First-principles data

| Crystal | Symmetry | Case | Method | Result |
|---|---|---|---|---|
| (10-10) hexagonal NiDyP surface | P6<sub>3</sub>/mmc | outermost layer 0.5 Dy (out of 2 Dy), subsurface Ni (out of NiP), P (out of NiP), 1.5 Dy (out of 2 Dy) and NiP | r2SCAN | perpendicular relaxation of the outermost dysprosium atoms away from the slab's central plane -0.36 angstrom |
| (010) monoclinic TcSbO<sub>2</sub>F<sub>8</sub> surface | P2<sub>1</sub>/c | outermost layer O (out of SbOF<sub>2</sub>), subsurface F, Tc, half a plane of O<sub>2</sub>F<sub>2</sub>, 2 F, 2 F, SbF<sub>2</sub> (out of SbOF<sub>2</sub>) and SbOF<sub>2</sub> | r2SCAN+rVV10 | perpendicular relaxation of the outermost oxygen atoms away from the slab's central plane -0.54 angstrom |